First-principles data

[PBE+D3(BJ)] SnSSe (P3m1), neutral vacancy on the Se sublattice (V_Se) (site 1 of 3), 36-atom supercell, referenced to the pure elements: formation energy E_f = 1.3 eV
[MACE-MPA-0 (machine-learned potential)] Hf2CN (R-3m), neutral vacancy on the Hf sublattice (V_Hf), 52-atom supercell, referenced to the pure elements: formation energy E_f = 4.8 eV